| formula | space group | case | method | remark | result |
|---|---|---|---|---|---|
| Ge(110), with one H on each top Ge atom | - | etch step (*Ge)(*GeH)2Ge• + Br2(g) → (*Ge)(*GeH)2GeBr + Br(g) (the dangling bond taking Br from Br2), 1.36 nm² cell | HSE06-D3(BJ)//r²SCAN+rVV10 | not checked against measurements; its electronic state is in doubt | E<sub>des</sub> of the gaseous product 0.44 eV |
| monoclinic Ga<sub>2</sub>O<sub>3</sub> | - | Ag<sub>Ga</sub>, charge -1, spin 1/2, on the Ga site with 6 O at a mean 2.00 Å, about C1 symmetry, nucleus: O with 2 Ga at 1.80 Å and 1 Ag at 2.08 Å, 2.08 Å from the atom with the most spin | HSE06 | - | smallest-magnitude principal value of the ¹⁷O hyperfine tensor -63.9 MHz; ¹⁷O A-tensor eigenvalue of intermediate magnitude -64.1 MHz; principal component of A(¹⁷O) with the largest absolute value -111 MHz; core correction A<sub>1c</sub> to the ¹⁷O Fermi-contact hyperfine coupling 12.0 MHz |
| the aqueous cleavage of the Si-Ge bond of Si(GeH3)(OH)2-GeH3 (a cluster model of SiGe) by water | - | 6 further explicit waters, in pure water, associative path | ωB97M-V/C-PCM//B3LYP-D4 | this method missed its lab check; ωB97M-V's barriers for Ge and SiGe are far above those from measured etch rates | overall free-energy barrier ΔG‡ (25 °C, largest climb from the reactants or any earlier minimum) 78.6 kJ/mol; lg(k/s⁻¹) per bond from Eyring theory in pure H2O at 25 °C -1.0 |
| elementary step AlI<sub>3</sub>* → AlI<sub>2</sub>* + I* on the Al termination of Al<sub>3</sub>Ti(110) at 17.9 nm⁻² Ti precoverage | - | surface cell area 1.4 nm² | harmonic transition-state theory on RPBE//rev-vdW-DF2 | the surface itself rearranges; the program warned about an electronic state; an adsorbate has partly split; it may split as it lands; the saddle is mainly another motion than the bond's breaking; may be too fast, as any rise to the separated fragments isn't counted; further bonds break past the saddle | log10 of the rate constant of the forward reaction in s⁻¹ at 200 °C 11.8; log10 of the rate constant of the forward reaction in s⁻¹ at 300 °C 11.9; log10 of the rate constant of the forward reaction in s⁻¹ at 400 °C 12.0 |
| gaseous HfF4(NCMe) | - | name: (acetonitrile)tetrafluorohafnium | G0W0@ωB97X-D3(BJ)//ωB97X-D3(BJ) | not checked against measurements | vertical ionization energy from occupied level 7 (counted from the HOMO, degenerate levels as one) 15.4 eV; vertical ionization energy from occupied level 8 (counted from the HOMO, degenerate levels as one) 16.7 eV; vertical ionization energy from occupied level 9 (counted from the HOMO, degenerate levels as one) 17.5 eV; vertical ionization energy from occupied level 10 (counted from the HOMO, degenerate levels as one) 19.0 eV; vertical ionization energy from occupied level 11 (counted from the HOMO, degenerate levels as one) 26.5 eV; vertical ionization energy from occupied level 12 (counted from the HOMO, degenerate levels as one) 30.5 eV |
| O interstitial at the (2 -3 5)/(-1 0 -1) asymmetric GB (104°) of NiSi (MnP structure) | - | site no. 19 of 156 in order of increasing energy from a machine-learning potential, 0.79 solutes per nm² | RPBE | not checked against measurements; may depend on the cell's size | energy of segregation from the most favourable site in bulk NiSi (negative if exothermic) -1.06 eV |
| Si<sub>0.5</sub>Ge<sub>0.5</sub>(001) channel strained to Si with HfO<sub>2</sub>/SiO<sub>2</sub> as gate dielectric | - | O atom (bonded to 2 Si at 1.61 Å with an angle of 146°; 2.5 Å into the amorphous SiO2 from the Si0.5Ge0.5/SiO2 interface at the channel's upper face) in a stack | PBEsol ΔSCF on HSE06 geometries | atoms' shifts narrowly missed their lab check; one small model of the interface; the alloy is an ordered stand-in | ΔBE(O 1s) vs. the interior mean of the a-SiO<sub>2</sub> on the channel's top surface -0.03 eV; initial-state term of the O 1s XPS chemical shift, measured from the mean peak position within the amorphous SiO<sub>2</sub> layer on the upper channel surface -0.04 eV; core-hole screening component of the oxygen 1s XPS shift from the mean peak position inside the amorphous SiO<sub>2</sub> covering the channel's top face 0.01 eV |
| sphalerite SeZn | - | (Vac<sub>Se</sub> + Li<sub>Zn</sub>) complex, lowest-energy structure taken separately for each charge | r²SCAN | not checked against measurements | lowest principal value of the elastic dipole tensor for q = -1, E<sub>F</sub> = E<sub>VBM</sub> (positive = expansive) -12.0 eV; middle eigenvalue of the elastic dipole tensor, charge state -1, E<sub>F</sub> at the valence band maximum (positive for lattice expansion) -6.8 eV; largest elastic dipole eigenvalue at charge -1, Fermi energy at the valence-band maximum (positive if the lattice expands) -5.2 eV |
| W(110)-electrode/monoclinic HfO<sub>2</sub>(010)/W(110)-electrode structure | - | added O atom (bonded to 5 W at 1.93 to 2.31 Å; 2.5 Å into the electrode from the electrode's outer plane) at interstitial O (2.5 Å into the electrode from the electrode's outer plane) in a stack | LAK ΔSCF on r²SCAN geometries | atoms' shifts narrowly missed their lab check; one small model of the interface | O 1s CEBE (zero at E<sub>F</sub>, scale calibrated to one measured line) 532.01 eV |
| step NH<sub>3</sub>* + I* → NH<sub>2</sub>* + HI* on Mo(321) with a preadsorbed I coverage of 6.3 nm⁻² | - | surface cell area 1.11 nm² | rev-vdW-DF2 | this method missed its lab check on clean surfaces' barriers | ΔE‡ from the separately adsorbed reactants 1.94 eV; change in transition-state energy from the clean surface, with both energies relative to the gas 1.55 eV |
| W2C | P-31m | V on W's site, rich limits set by the pure elements or spontaneous vacancies, ignoring other compounds | r²SCAN | not checked against measurements | heat of solution of bulk vanadium at the W-rich limit -1.17 eV; heat of solution of bulk vanadium at the C-rich limit -1.21 eV |
| Ga7AlAs8 | F-43m | Rh on Ga's site, an ordered alloy, on the 4a site with 4 As neighbours at a mean 2.46 Å | HSE06 | spin-orbit coupling matters here, and is left out; less sure for a partly filled d or f shell; a charge may not be stable | (2-/1-) charge transition level above the VBM 1.38 eV; (2-/1-) charge transition level below the CBM 0.10 eV |